Calculated properties

Formula  Space group  System  Theory  Remark  Result
β-Si3N4  P63/m  vacancy of Si next to interstitial O, in its lowest form at each charge  HSE06 hybrid DFT  the supercell may bias an open shell's anisotropy; not checked against measurements  sensitivity of the defect formation energy to biaxial tensile strain in the (001) plane, charge state -3, electron chemical potential at the VBM -138 meV/%; strain derivative of the defect formation energy for uniaxial stress along [100] (tensile strain positive), charge state -3, EF at the VBM, minimum over defect orientations -78 meV/%; upper limit over orientations of the formation energy vs. tensile strain slope, uniaxial stress along [100], charge -3, Fermi energy at the valence band edge 3 meV/%
an isolated pair of neutral Li and Bi atoms  -  lowest electronic state found, spin-unrestricted  scalar-relativistic Hartree-Fock  unlike r2SCAN's  Nα − Nβ at R = 1.5 Å 2
orthorhombic Pca2₁ ZrO2  -  polar-phase (001) in-plane lattice, ε∥ = -3%, this phase in its lowest-energy epitaxial orientation  r2SCAN meta-GGA  not checked against measurements  calculated bandgap energy 4.31 eV
gas-phase reaction cyclo[CH(CH2CH3)CH2CH2CH2CH2] → cyclo[CH(CH2)CH2CH2CH2CH2] + CH3  -  -  ωB97M-V//PBE0-D3(BJ)  not checked against measurements  enthalpy of reaction at 298 K 375.1 kJ/mol
Si(001)-(2×1) with SB steps lacking rebonded edge atoms and H passivation away from the reaction site  -  reaction CH3* + H* → CH4(g) (recombinative desorption) at two neighbouring atoms of a step's edge (Si-CH3 and Si-H), 4.73 nm² supercell  transition-state theory on rev-vdW-DF2//r2SCAN+rVV10  r2SCAN+rVV10 missed its lab check on barriers; a spin crossing wasn't calculated; a state with two lone dangling bonds may have a lower, spin-polarized form  log₁₀ of the first-order rate constant for barrier crossing at 400 °C, in s⁻¹ -7.4; log₁₀ of the first-order rate constant for barrier crossing at 600 °C, in s⁻¹ -2.7; log₁₀ of the first-order rate constant for barrier crossing at 800 °C, in s⁻¹ 0.2; log₁₀ of the first-order rate constant for barrier crossing at 1000 °C, in s⁻¹ 2.3
short-circuited Al(001)/BaTiO3(001)/Al(001) capacitor with a tetragonal P4mm film  -  16 cation planes thick, ending in TiO2 below and BaO above, fcc Al strained to fit the film, abrupt single-domain model  r2SCAN+rVV10  not checked against measurements  lowest eigenvalue of the in-plane strain tensor of the electrode matched to the film (tension positive) -0.5 %; maximum principal strain of the electrode matched to the film (tensile positive) -0.5 %
OH-terminated amorphous SiO2 (4.1 OH nm⁻²)  -  N atom (in C6H20AlN3; bonded to H, 2 C and Al; donating an H bond to O) of reacted Al(NMe2)3 (turned into C6H20AlN3 (with H2 from the slab, on O)), surface concentration Γ = 0.69 nm⁻²  r2SCAN on r2SCAN+rVV10 geometries  one small patch, and a learned potential made the glass; the surface is metastable, as it has a lower form; other products may be lower  net Bader charge of the nitrogen atom in the ground state -1.40 e; Q_Bader of N (final state, incl. core-hole charge) -1.29 e; number of electrons gained by the adsorbate on core-hole formation from Bader analysis, which overestimates the charge transfer 0.11
ZrN (zirconium nitride)  Fm-3m, cubic  C diffusing interstitially, at rest C takes a site of N and pushes that atom out, under 1 bar each of CH4 and H2, as if the solution stayed dilute and no compound formed  PBEsol + harmonic transition-state theory on rescaled r2SCAN geometries and vibrations  not checked against measurements  base-10 logarithm of the permeability in atoms per meter per second at 100 °C -71.7; base-10 logarithm of the permeability in atoms per meter per second at 400 °C -27.3; base-10 logarithm of the permeability in atoms per meter per second at 800 °C -6.5
Si DB backed by three O atoms near the Si0.75Ge0.25(001)/SiO2 interface, Si0.75Ge0.25 strained to Si  -  3.6 Å into the amorphous SiO2 from interface 2, total charge +1, reaction: Si-H + H on an anion → bare Si + H2  r2SCAN meta-GGA  one path at one site in one model; the same calculation in HSE06 missed its lab check  energy of the initial configuration referenced to the lone neutral dangling bond, a free H2 molecule and a hole at the Si0.75Ge0.25 VBM -0.11 eV; energy of the transition structure minus the summed energies of a lone neutral dangling bond, a gas-phase H2 molecule and a hole at the Si0.75Ge0.25 VB maximum 0.54 eV; energy of the reaction end point, taking the isolated charge-neutral dangling bond plus H2(g) plus a hole at the Si0.75Ge0.25 VBM as zero 0.22 eV
rupture of the Si–N linkage of Si(OH)3-N(SiH3)2, a molecular model of silicon nitride, by HF together with acetic acid in aqueous medium  -  explicit solvation by 3 extra waters, 1 molar etchant in preassociated form, associative channel  ωB97M-V/C-PCM//B3LYP-D4  this method missed its lab check  complexation free energy at 25 °C (reactant complex minus separated reactants) 26.1 kJ/mol; ΔG_TS1 relative to the sum of the isolated reactants (Si–F bond making, T = 25 °C) 62.4 kJ/mol; free energy of intermediate 1 (adduct) at 25 °C with respect to the separated reactants 31.3 kJ/mol; G_rel of the 2nd TS (2 H transfers, T = 25 °C, zero at isolated reactants) 71.8 kJ/mol; Gibbs energy ΔG of the 2nd intermediate (addition complex) relative to the infinitely separated reactants at 25 °C 13.7 kJ/mol; free energy at 25 °C of the third activated complex (cleavage of the Si-N bond) with the separated reactants taken as zero 24.5 kJ/mol
RuCl(CO)3(a) → Ru(CO)3(a) + Cl(a) on the Al-terminated (100) face of RuAl  -  -  rev-vdW-DF2  -  Ru-Cl bond length in the transition state (breaking bond) 2.89 Å; modulus of the imaginary harmonic frequency of the transition structure on a rigid slab 86 cm-1; Q_ads^TS (Bader, net) -1.79 e; ZPVE correction to the forward barrier height 0.00 eV
Cl–H bond scission in HCl* to give Cl* and H* on Si-terminated tetragonal MoSi2(112) in the presence of 14.5 preadsorbed O per nm²  -  supercell area of 1.24 nm²  RPBE//rev-vdW-DF2  not checked against measurements; the surface itself rearranges; the layer rearranges into a higher form than its reference, and a lower one may exist; the layer has a lower arrangement that the search missed; may include a further rebuilding of the surface  energy change of the surface reaction, each species adsorbed on its own -1.17 eV
ZnEt2 adsorbed on Si0.5Ge0.5(100)-(2×1), with one H on each dimer atom  -  coverage 0.82 per nm², intact  r2SCAN+rVV10  one random arrangement of the alloy; at best metastable, as a reacted form is lower in r2SCAN+rVV10  deformation energy of the substrate 0.01 eV; E(adsorbate in adsorbed geometry) − E(relaxed free adsorbate) 0.01 eV; adsorbate-slab interaction energy, excluding deformation energies -0.57 eV; non-local van der Waals contribution to the adsorption energy -0.36 eV
model native oxide of Cu: Cu2O(100), bridging OH coverage 5.6 per nm²  -  reaction butanal → C4H7O* + H* (as an enolate), 1.43 nm² supercell, gas pressure 10 Pa  transition-state theory on optB88-vdW//r2SCAN+rVV10  r2SCAN+rVV10 missed its lab check on sticking probabilities; a by-product's leaving isn't counted; a lower path may exist; the product can fall back, so it assumes a further step that takes 1 s; with estimated vibrations  log10 of the net rate per site in s⁻¹ at 150 °C, ignoring competing reactions -11.5; log10 of the net rate per site in s⁻¹ at 250 °C, ignoring competing reactions -11.8; log10 of the net rate per site in s⁻¹ at 350 °C, ignoring competing reactions -12.2; log10 of the net rate per site in s⁻¹ at 450 °C, ignoring competing reactions -12.5
O vacancy near the HfO2/SiO2/Si0.75Ge0.25(001) interface (Si0.75Ge0.25 strained to Si)  -  0.7 Å into the amorphous SiO2 from interface 1, the upper (001) face of Si0.75Ge0.25 against SiO2, total charge 0, reaction: Si-Si + H2 → Si-H + H-Si  HISS  one path at one site in one model; not checked against measurements  reverse barrier 2.67 eV
monoclinic gallium oxide  -  V_Ga, charge -2, spin 1/2, on the Ga site with 4 O at a mean 1.84 Å, about Cs symmetry, nucleus: Ga with 4 O at 1.83 to 1.87 Å, 4.29 Å from the atom with the most spin  HSE06 hybrid DFT  the state is in doubt  CQ(⁶⁹Ga) 15.4 MHz; asymmetry parameter η 0.46; Voronoi spin population of the atom 0.000 electrons